DFT results

## Ag2Cu(SeO3)2 (C2/m)
r2SCAN+U+rVV10 results
depth of the opposite-spin VBM below the overall VBM: 0.17 eV
opposite-spin conduction band edge above the CBM: 1.47 eV